## SbAs3Se6 (P21/m), Sn on Sb's site
HSE06 results
remark: further charges may be stable
(1+/1−) defect level above the top of the valence band: 0.06 eV
(1+/1−) defect level below the bottom of the conduction band: 0.88 eV

## chalcopyrite MgSnAs2 (I-42d), Mg on Sn's site
r2SCAN+rVV10 with HSE06 band edges results
(0/1−) defect level above the top of the valence band: 0.06 eV
(0/1−) defect level below the bottom of the conduction band: 1.24 eV
(1−/2−) defect level above the top of the valence band: 0.40 eV
(1−/2−) defect level below the bottom of the conduction band: 0.90 eV